First-principles data

Compound	Space group	Case	Theory	Remark	Result
Si(OSiH₃)(CH₃)₂–OSiH₃ + HF (aqueous Si–O cleavage, low-k organosilicate cluster model)	-	associative attack at 1 molar etchant, with 3 more water molecules included explicitly	r2SCAN-D4/SMD//B3LYP-D4	this method missed its lab check	Gibbs free energy of the reactant complex relative to the separated reactants at 25 °C 30.0 kJ mol⁻¹; ΔG_TS1 vs. isolated reactants (Si–F bond making plus 2 H transfers, T = 25 °C) 79.7 kJ mol⁻¹; free energy ΔG of the reaction intermediate referenced to infinitely separated reactants (adduct, 25 °C) 76.6 kJ mol⁻¹; Gibbs free energy ΔG at 25 °C of the second transition state, involving cleavage of the Si–O bond and 2 hydrogen transfers, referenced to infinitely separated reactants 82.1 kJ mol⁻¹; relative free energy of the product complex (PC) at 25 °C, with the sum of the isolated reactants set to zero 21.4 kJ mol⁻¹
gas-phase dissociation GaMe2(SiCl3) → GaMe(SiCl3) + CH3	-	-	r2SCAN-D4//ωB97X-D3(BJ)	not checked against measurements	bond dissociation energy at 0 K 2.92 eV
clean GaAs(110)	-	C atom (in C2H6N; bonded to 3 H and N; one of 2 alike) of the adsorbed product of the step SiMe3(NMe2) → SiMe3* + NMe2*, at a coverage of 0.74/nm²	PBEsol ΔSCF on r2SCAN+rVV10 geometries	not checked against measurements; the product may have lower forms	binding-energy offset of the C 1s XPS peak from that of C bonded to 3 H and one N in gas-phase N-(trimethylsilyl)dimethylamine -1.42 eV
amorphous indium gallium zinc oxide with an atomic ratio of In:Ga:Zn = 1:3:2	-	Zn atom (bonded to 4 O; 3.43 Å from the defect) at an O vacancy (charge +2; the missing O was bonded to 1 In, 1 Ga and 1 Zn; nearest metals In at 2.4 Å, Zn at 2.4 Å, Ga at 3.2 Å, Ga at 3.3 Å and In at 3.4 Å)	LAK on r2SCAN geometries	such values missed their lab check; a learned potential made the glass; includes a lasting rearrangement of the glass	⁶⁷Zn NQCC (C_Q) 28.6 MHz
clean ruthenium (0001) surface	-	reaction AlMe3 → AlCH3* + CH3* + CH3* (in which further bonds part too; AlMe3 = trimethylaluminium), in-plane cell area 1.01 nm², pressure of the gas 10 Pa	transition-state theory on rev-vdW-DF2//r2SCAN+rVV10	this method missed its lab check on sticking probabilities; an upper limit; no saddle was found	log10 of the reaction probability at 250 °C 0.0
amorphous indium gallium zinc oxide with an atomic ratio of In:Ga:Zn = 4:2:3	-	O atom (bonded to 1 In and 2 Ga; 2.84 Å from the defect) at an O vacancy holding one H (charge +1; as H on metal; the missing O was bonded to 2 In and 2 Zn; nearest metals In at 2.0 Å, Zn at 2.2 Å, In at 2.3 Å, Zn at 2.6 Å and In at 3.4 Å)	HSE06 on r2SCAN geometries	such values missed their lab check; a learned potential made the glass	¹⁷O quadrupolar coupling constant C_Q 6.08 MHz
Si2 Zr1	Cmcm	interstitial C	RPBE	not checked against measurements	formation energy relative to the most stable C site in the extreme Zr-rich limit, where a native defect has zero formation energy 1.27 eV; formation energy relative to the most stable C site in the extreme Si-rich limit, where a native defect has zero formation energy 1.02 eV; ΔE_f relative to the most stable C site (midpoint chemical potentials) 0.53 eV
isolated neutral As–I atom pair	-	lowest-lying state found, central collision (b = 0), energy in the centre-of-mass frame	scalar-relativistic PBE0	not checked against measurements	closest-approach distance at 1 eV 1.965 Å; closest-approach distance at 3 eV 1.878 Å; closest-approach distance at 10 eV 1.701 Å; closest-approach distance at 30 eV 1.470 Å; closest-approach distance at 100 eV 1.171 Å; closest-approach distance at 300 eV 0.914 Å
C15 NaPt2	Fd-3m	r2SCAN structure	HSE06 + Boltzmann transport with a constant mean free path	the same calculation in r2SCAN missed its lab check	ordinary Hall coefficient R_0 in the weak-field limit at 295 K (negative for electron-like carriers) 1.87 ×10⁻¹⁰ m³/C
gas-phase ion-pair formation e⁻ + WO2H(OiPr) → W(O)H(OiPr)⁺ + O⁻ + e⁻	-	-	r2SCAN-D4//ωB97X-D3(BJ)	not checked against measurements	reaction threshold energy from thermochemistry at 0 K 13.58 eV
single chromium adatom on suspended monolayer TaS₂ (1H polytype) without defects	-	where the adatom comes to rest	rev-vdW-DF2	the spin state depends on the k-mesh	Hirshfeld-partitioned spin magnetization on Cr 2.68 μB; total magnetisation 2.53 μB
MeCHO adsorbed on hydroxylated monoclinic HfO2(-111), with 2.3 terminal OH and 2.3 bridging OH per nm²	-	molecular adsorption, coverage 0.76 nm⁻²	ωB97M-V//r2SCAN+rVV10	not checked against measurements; a bond of the surface opens	adsorption energy (negative if bound) -1.47 eV